First-principles data

Task: estimate the r2SCAN meta-GGA result for SrPb5Te6 in C2/m (on the lattice of SrCa5Te6) (remark: without LO-TO splitting).
Answer: highest-frequency Γ mode without LO–TO splitting 140 1/cm

Q: What does r2SCAN meta-GGA give for CsRbCaF4 in I4mm?
A: The volumetric mass density is 3.865 g/cm3, the mean NN distance is 2.411 angstrom, the length of lattice vector a is 4.455 angstrom, the lattice constant c is 14.48 angstrom and the avg. 1NN shell distance (F site) is 2.235 angstrom.

Task: estimate the r2SCAN meta-GGA result for La₄S₂TeSeH₄ in C2/m.
Answer: volume per atom 19.8 Å^3/atom

Task: estimate the DFT-LDA result for ordered Nb₂Te₀.₅S₀.₅ in Imma (remark: doubtful: it includes the strain energy of another functional's geometry).
Answer: formation enthalpy -0.54 eV/atom

Task: estimate the TPSS result for ScVO4 in Cmcm (remark: doubtful: it includes the strain energy of another functional's geometry).
Answer: formation enthalpy -2.85 eV/atom

Task: estimate the HSE06 hybrid DFT result for Hg₂ZnSeTe₂ in P3m1.
Answer: volume per atom 31.2 Å^3/atom

Q: What does PET-OMAD-S (machine-learned potential) give for ordered RbK₀.₅Na₀.₅PtC₂ in Cm?
A: The formation enthalpy is 0.02 eV/atom.

Task: estimate the r2SCAN meta-GGA result for LaCr2Si2C in P4/mmm (-0.5% uniaxial strain along [001]) (remark: without LO-TO splitting).
Answer: highest-frequency Γ mode without LO–TO splitting 498 1/cm

Q: What does DFT (PBEsol) give for Ga₃InAs₃N in Pm (uniaxial [001] strain of +3.6%, laterally clamped)?
A: The ΔE vs. the undeformed cell is 11.13 meV/atom and the axial stress under uniaxial loading (tensile positive) is 4.682 GPa.

Q: What does optB86b-vdW give for Ba₆SeSTe₄ in C2/m (remark: doubtful: it includes the strain energy of another functional's geometry)?
A: The formation enthalpy is -1.96 eV/atom.

Q: What does r2SCAN meta-GGA give for TaRhCo4 in F-43m (remark: doubtful)?
A: The volume per atom is 12.3 Å^3/atom.

Task: estimate the MVS result for Ag₄NaCl₅ in I4/mmm.
Answer: calculated E_gap 2.08 eV